First-principles data

Ga₂S₂Se₃ [Cm] was studied in HSE06, where its mean interatomic distance between selenium and its 3 nearest neighbouring atoms equals 2.500 angstrom and its mean interatomic distance between sulfur and its 3 nearest neighbouring atoms equals 2.436 angstrom. In₂S₃Se₂ [C2/m] was studied in r2SCAN+D3(BJ), where its mean interatomic distance between selenium and its 3 nearest neighbouring atoms equals 2.569 angstrom and its mean interatomic distance between sulfur and its 3 nearest neighbouring atoms equals 2.550 angstrom. Within r2SCAN+rVV10, MnS₅SeTi₂ [Cm] is found to have a mean interatomic distance between selenium and its 3 nearest neighbouring atoms of 2.507 angstrom and a mean interatomic distance between sulfur and its 3 nearest neighbouring atoms of 2.399 angstrom. Within r2SCAN+D3(BJ), Pt₂SSe₂SnTe₃ [Cm] is found to have a mean interatomic distance between selenium and its 3 nearest neighbouring atoms of 2.610 angstrom and a mean interatomic distance between tellurium and its 3 nearest neighbouring atoms of 2.767 angstrom. Al₄Ga₄SSeTe₁₀ [P1] was studied in PBEsol, where its mean interatomic distance between selenium and its 3 nearest neighbouring atoms equals 2.495 angstrom. HfS₂Se₄Sn₂ [Cm] was studied in rev-vdW-DF2, where its mean interatomic distance between selenium and its 3 nearest neighbouring atoms equals 2.725 angstrom. NbSe₆Ti₂ [C2/m] was studied in r2SCAN+rVV10, where its mean interatomic distance between selenium and its 3 nearest neighbouring atoms equals 2.567 angstrom. Within r2SCAN+D3(BJ), S₄SeTe₃W₄ [Cm] is found to have a mean interatomic distance between selenium and its 3 nearest neighbouring atoms of 2.517 angstrom and a mean interatomic distance between tellurium and its 3 nearest neighbouring atoms of 2.694 angstrom. Ga₂In₆S₂SeTe₅ [Cm] was studied in rev-vdW-DF2, where its mean interatomic distance between selenium and its 3 nearest neighbouring atoms equals 2.579 angstrom and its mean interatomic distance between tellurium and its 3 nearest neighbouring atoms equals 2.806 angstrom. Within PBEsol, Ga₂S₂SeTeZn [P1] is found to have a mean interatomic distance between selenium and its 3 nearest neighbouring atoms of 2.446 angstrom. Within r2SCAN+D3(BJ), TaMo3SeS5Te2 [Cm] is found to have a mean interatomic distance between selenium and its 3 nearest neighbouring atoms of 2.541 angstrom and a mean interatomic distance between sulfur and its 3 nearest neighbouring atoms of 2.413 angstrom. Within r2SCAN+D3(BJ), Hf₂PtS₂Se₂Te₂ [Cm] is found to have a mean interatomic distance between selenium and its 3 nearest neighbouring atoms of 2.591 angstrom and a mean interatomic distance between tellurium and its 3 nearest neighbouring atoms of 2.852 angstrom.